1. hydroxylated monoclinic HfO2(-111), with 2.3 terminal OH and 2.3 bridging OH per nm², Br atom (in Br2HHfO; bonded to Hf, and to Hf of the surface) of the adsorbed product of the step O-HfBr3* + H2O → O-HfBr2(OH)* + HBr (earlier: HfBr4 binds at O-H and loses Br as HBr), coverage 0.76 per nm²: PBEsol ΔSCF on r²SCAN+rVV10 geometries (remark: not checked against measurements; the product may have lower forms) core-level Br 3d5/2 binding-energy shift (relative to Br bonded to Hf in gaseous HfBr4) -2.25 eV
2. adsorbate-free In2O3(111) in the bixbyite structure, Br atom (bonded to 2 In of the surface) of reacted HBr (split into Br (on In) and H (on O)), adsorbed at an areal density of 0.56/nm²: PBEsol ΔSCF on r²SCAN+rVV10 geometries (remark: not checked against measurements; other products may be lower) core-level Br 3d5/2 binding-energy shift (relative to Br bonded to H in gaseous HBr) -3.30 eV
3. gaseous indium tribromide (InBr3), Br atom (bonded to In; one of 3 alike), free gas-phase molecule: all-electron r²SCAN ΔSCF on r²SCAN+rVV10 geometries (remark: its lab check passed, but lacked some of these elements) core-level Br 3d5/2 binding-energy shift (relative to Br bonded to H in gaseous HBr) -1.25 eV
4. gaseous titanium tetrabromide (TiBr4), Br atom (bonded to Ti; one of 4 alike), free gas-phase molecule: all-electron r²SCAN ΔSCF on r²SCAN+rVV10 geometries core-level Br 3d5/2 binding-energy shift (relative to Br bonded to H in gaseous HBr) -1.27 eV